Computed values

## CaB2C6 in No. 42
an optimally tuned hybrid (PBE-based) results
calculated E_g,dir − E_g,fund (OT hybrid functional): 0.00 eV
optimally tuned α_SR: 16.5 %
second central moment of the Wannier function used in the tuning procedure: 2.65 Å²

## In5Bi in R32
PBEsol results
calculated density: 8.10 g cm⁻³
E_hull (compound itself excluded from the hull): 21 meV per atom
Fermi-level density of states: 0.48 per eV per atom

## (1 0 3)-oriented PtCoTi surface in No. 107
r2SCAN results
surface energy γ: 2.2 J m⁻²

## BaTiO3 in Amm2, interstitial Li
r²SCAN, against HSE06's band edges results
donor ionization energy: 0.17 eV
energy separation between the deepest defect level and the nearest band edge: 0.17 eV

## (2 0 -1)-oriented Nb4PdCo2Te12 surface in No. 12, spin polarization neglected
r²SCAN+rVV10 results
vacuum work function: 4.9 eV

## SrCa11O12F12 in No. 1
HSE06 results
calculated VBM–CBM gap: 5.8 eV

## Hg2TeSe in No. 160
r²SCAN+rVV10 results
calculated density: 7.92 g cm⁻³
E_hull (compound itself excluded from the hull): 28 meV per atom
E_coh: 1.85 eV per atom
Fermi-level density of states: 0.02 per eV per atom

## ZnMnGeO4 in P4322
r²SCAN+U+rVV10 results
enthalpy of formation: -1.9 eV per atom

## Hf5Re4In in P4/mmm
r2SCAN results
calculated density: 15.90 g cm⁻³
E_hull (compound itself excluded from the hull): 12 meV per atom
E_coh: 6.81 eV per atom
Fermi-level density of states: 0.54 per eV per atom

## rock-salt SrO
HSE06 results
calculated minimum vertical gap between the valence and conduction bands: 4.88 eV
experiment: smallest direct gap 5.79 eV (NaCl type, single crystal, 2 K, direct gap at X point)

## HgMg2Te3 in No. 119, neutral magnesium vacancy defect (VMg), Mg-rich limit
r2SCAN results
defect formation enthalpy ΔH_f: 4.0 eV

## orthorhombic Ca2Ge
r²SCAN+rVV10 results
enthalpy of formation: -0.7 eV per atom